Within r2SCAN+U, CrO2 (chromium oxide) (Pnma) is found to have a NN Cr–O separation of 1.86 Å.

Within r²SCAN, NiAs-type NiSe(10-11) surface (terminated by a half layer of Ni over Se) is found to have an electron work function of 5.15 eV.

Mn as a dilute alloying solute in Cr2B (chromium boride) (I4/mcm) was studied in r²SCAN (remark: it replaces Cr), where its enthalpy of solution at saturation equals 0.06 eV, its volume change equals 0.6 Å³ per solute atom and its impurity moment μ_imp equals 2.1 Bohr magnetons.

Within r²SCAN, the (011) face of Li3AuS2 (lithium gold sulfide) (Ibam) (terminated by a half layer of Li over S) is found to have an outward displacement of the outermost Li atoms relative to the slab centre of -0.21 Å.

C15 LaMg2(111) surface (Fd-3m) (terminated by a half layer of Mg over La) was studied in r²SCAN, where its surface energy per unit area equals 1.01 J/m^2.

Within r2SCAN with HSE06 band edges, La2Zr2O7 (lanthanum zirconium oxide) (Fd-3m) (remark: only lower bounds) is found to have a p-type pinning level above the valence band edge of 1.26 eV and an E_C − E_F at the n-type dopability limit of 0.81 eV.

Within r²SCAN, the (112) face of Ti2Pt2GaBi intermetallic (I-42d) (terminated by Ti over Ti and Pt) is found to have an electron work function of 3.67 eV.

Within r²SCAN, a neutral Mo vacancy in gamma-Bi2MoO6 (in the molybdenum-rich limit) is found to have a defect formation energy without geometry optimisation of 17.55 eV and a ΔM_tot of 0.0 Bohr magnetons.

Within HSE06, the (100) surface of HgCd2S3 (Cmc21) (ending in CdS over CdS, from the bulk band edges) is found to have a valence band maximum below the vacuum level of 6.51 eV.

Within r2SCAN+rVV10 with HSE06 band edges, a Hg interstitial in Hg4BeSe5 (mercury beryllium selenide) (I-4) (growth conditions giving the lowest defect formation energy) (remark: further charges may be stable) is found to have an energy of defect formation with the Fermi level at the gap centre of 0.98 eV.

Within r²SCAN, Ni as a dilute alloying solute in hexagonal NbSi2 (remark: it replaces Si; with a chemical potential of -0.3 eV for the replaced atom) is found to have an E_sol relative to the pure solute element of 0.75 eV.

SrBiS2F(100) surface (P4/nmm) (terminated by SrBiS2F over SrBiS2F, from the bulk band edges) was studied in HSE06, where its valence band maximum below the vacuum level equals 5.06 eV.

Within HSE06, the (0001) face of RbLuS2 (rubidium lutetium sulfide) (R-3m) (terminated by a half layer of Rb over S, from the bulk band edges) (remark: The ionisation energy lies outside the usual range, so it may be wrong) is found to have a valence band maximum below the vacuum level of 1.91 eV.

Within r2SCAN with HSE06 band edges, Ba on Sr's site in SrNH (Pnma) is found to have a number of singly occupied orbitals in the +1 charge state of 1 and a number of singly occupied orbitals in the 0 charge state of 0.00.

Cs3SbO3(100) surface (P213) (terminated by O over Cs, SbO and O) was studied in r2SCAN+rVV10, where its E − E_VBM of occupied surface states equals 0.64 eV, its lowest empty surface level below the bottom of the conduction band equals 0.69 eV and its isotropic surface stress f (tensile positive) equals 0.3 N/m.

Vacancy-mediated Ba self-diffusion in Ba2CrNbS6 (barium chromium niobium sulfide) (C2/m) (ion charge: 2, path: the easiest that leads in all three directions) was studied in r2SCAN on a learned potential's paths, where its energy barrier for 3D migration equals 2.61 eV.